Computed values

* Cd4SeSTe2 [No. 6], -2.4% (001) biaxial strain: DFT-r2SCAN distance from S to its farthest first-shell neighbor 2.612 Å, ε⊥ (normal to the (001) plane) 2.639 %